When Mg2Cd3Se2S3 (Cm) is calculated with GGA-PBEsol, the longitudinal wave velocity of the polycrystalline aggregate is 4.284 km s⁻¹, the isotropic aggregate VS is 1.982 km s⁻¹ and the Debye temperature derived from elastic moduli is 227.0 K.
We ran GGA-PBEsol on Mg2ScWS3O3 (P1) and found that its longitudinal wave velocity of the polycrystalline aggregate is 5.631 km s⁻¹, its isotropic aggregate VS is 2.828 km s⁻¹ and its Debye temperature derived from elastic moduli is 378.2 K.
We ran GGA-PBEsol on Hf7ZrO4 (Cm) and found that its longitudinal wave velocity of the polycrystalline aggregate is 5.081 km s⁻¹, its isotropic aggregate VS is 2.976 km s⁻¹ and its Debye temperature derived from elastic moduli is 398.2 K.
When hafnium tantalum oxide (HfTa2O7) (Pa-3) is calculated with PET-OMAD-S+D3(BJ) (machine-learned potential), the longitudinal wave velocity of the polycrystalline aggregate is 3.696 km s⁻¹, the isotropic aggregate VS is 2.083 km s⁻¹ and the Debye temperature derived from elastic moduli is 258.2 K.
We ran PET-MAD-S 1.6 (machine-learned potential) on the Hf-Ag-Cu-In compound HfAgCuIn (F-43m) and found that its longitudinal wave velocity of the polycrystalline aggregate is 3.875 km s⁻¹, its isotropic aggregate VS is 1.870 km s⁻¹ and its Debye temperature derived from elastic moduli is 241.0 K.
We ran GGA-PBEsol on BeAlGaTe3Se (P1) and found that its longitudinal wave velocity of the polycrystalline aggregate is 3.822 km s⁻¹, its isotropic aggregate VS is 2.241 km s⁻¹ and its Debye temperature derived from elastic moduli is 248.3 K.
When Ca6HfS8 (Fm-3m) is calculated with PET-OMat-S (machine-learned potential), the longitudinal wave velocity of the polycrystalline aggregate is 5.613 km s⁻¹, the isotropic aggregate VS is 3.320 km s⁻¹ and the Debye temperature derived from elastic moduli is 377.9 K.
We ran GGA-PBEsol on CsK3H4O4 (P1) (remark: doubtful: it relaxed to a cell whose proportions differ from the given one's by over 8%) and found that its longitudinal wave velocity of the polycrystalline aggregate is 3.712 km s⁻¹, its isotropic aggregate VS is 1.954 km s⁻¹ and its Debye temperature derived from elastic moduli is 266.6 K.
When the Mg-Pd-Au-Al compound Mg4Pd3AuAl2 (C2) is calculated with GGA-PBEsol, the longitudinal wave velocity of the polycrystalline aggregate is 4.738 km s⁻¹, the isotropic aggregate VS is 2.445 km s⁻¹ and the Debye temperature derived from elastic moduli is 313.7 K.
We ran MACE-MPA-0 (machine-learned potential) on LiScAuAl (F-43m) and found that its longitudinal wave velocity of the polycrystalline aggregate is 4.714 km s⁻¹, its isotropic aggregate VS is 2.657 km s⁻¹ and its Debye temperature derived from elastic moduli is 343.6 K.
We ran GGA-PBEsol on yttrium scandium indium nitride (YSc4InN6) (Pm) and found that its longitudinal wave velocity of the polycrystalline aggregate is 8.329 km s⁻¹, its isotropic aggregate VS is 4.995 km s⁻¹ and its Debye temperature derived from elastic moduli is 720.2 K.
We ran PET-MAD-S 1.6 (machine-learned potential) on strontium gold phosphide (Sr2AuP) (Fm-3m) and found that its longitudinal wave velocity of the polycrystalline aggregate is 3.659 km s⁻¹, its isotropic aggregate VS is 2.113 km s⁻¹ and its Debye temperature derived from elastic moduli is 234.6 K.
When the Sc-Nb-Mn compound ScNbMn2 (P4/mmm) is calculated with GGA-PBEsol, the longitudinal wave velocity of the polycrystalline aggregate is 5.642 km s⁻¹, the isotropic aggregate VS is 2.812 km s⁻¹ and the Debye temperature derived from elastic moduli is 384.3 K.
In experiments on SnTe (Fm-3m), the longitudinal speed of sound is 3005 m/s, the transverse speed of sound is 1838 m/s and the Debye temperature is 130 K (calorimetric, thermodynamic Debye temperature). We ran LDA on rock salt tin telluride (Fm-3m) and found that its longitudinal wave velocity of the polycrystalline aggregate is 3.781 km s⁻¹, its isotropic aggregate VS is 2.232 km s⁻¹ and its Debye temperature derived from elastic moduli is 236.0 K.
When the Y-Sc-Ag compound Y3ScAg6 (Amm2) is calculated with GGA-PBEsol, the longitudinal wave velocity of the polycrystalline aggregate is 3.989 km s⁻¹, the isotropic aggregate VS is 1.899 km s⁻¹ and the Debye temperature derived from elastic moduli is 231.1 K.
When tantalum niobium cobalt boride (TaNbCo4B4) (Cmmm) is calculated with HSE06, the longitudinal wave velocity of the polycrystalline aggregate is 7.819 km s⁻¹, the isotropic aggregate VS is 4.639 km s⁻¹ and the Debye temperature derived from elastic moduli is 724.7 K.
When the Zr-V-Mo compound ZrV2Mo3 (Cmmm) is calculated with GGA-PBEsol, the longitudinal wave velocity of the polycrystalline aggregate is 5.565 km s⁻¹, the isotropic aggregate VS is 2.413 km s⁻¹ and the Debye temperature derived from elastic moduli is 326.8 K.
We ran MACE-MPA-0 (machine-learned potential) on the Co-Rh-In compound CoRh2In (Fm-3m) and found that its longitudinal wave velocity of the polycrystalline aggregate is 4.630 km s⁻¹, its isotropic aggregate VS is 1.880 km s⁻¹ and its Debye temperature derived from elastic moduli is 256.7 K.
We ran GFN1-xTB (tight binding) on Sn2Si3Ge3 (Pm) and found that its longitudinal wave velocity of the polycrystalline aggregate is 5.011 km s⁻¹, its isotropic aggregate VS is 2.528 km s⁻¹ and its Debye temperature derived from elastic moduli is 288.3 K.
We ran GGA-PBEsol on CsRbLi2HfSe4 (P2) and found that its longitudinal wave velocity of the polycrystalline aggregate is 2.603 km s⁻¹, its isotropic aggregate VS is 1.511 km s⁻¹ and its Debye temperature derived from elastic moduli is 160.9 K.
We ran GGA-PBEsol on lanthanum palladium indium silicide (LaPdIn2Si) (Imm2) and found that its longitudinal wave velocity of the polycrystalline aggregate is 4.255 km s⁻¹, its isotropic aggregate VS is 2.258 km s⁻¹ and its Debye temperature derived from elastic moduli is 270.1 K.
We ran PET-MAD-S 1.6 (machine-learned potential) on InGa2AlSb2As2 (Amm2) and found that its longitudinal wave velocity of the polycrystalline aggregate is 4.275 km s⁻¹, its isotropic aggregate VS is 2.415 km s⁻¹ and its Debye temperature derived from elastic moduli is 265.8 K.
When zirconium rhodium phosphide (ZrRhP) (F-43m) is calculated with PET-OMat-S+D3(BJ) (machine-learned potential), the longitudinal wave velocity of the polycrystalline aggregate is 5.886 km s⁻¹, the isotropic aggregate VS is 2.888 km s⁻¹ and the Debye temperature derived from elastic moduli is 373.5 K.
We ran GGA-PBEsol on the Mg-Sc-In compound MgSc2In (Pmmm) and found that its longitudinal wave velocity of the polycrystalline aggregate is 5.069 km s⁻¹, its isotropic aggregate VS is 2.921 km s⁻¹ and its Debye temperature derived from elastic moduli is 344.7 K.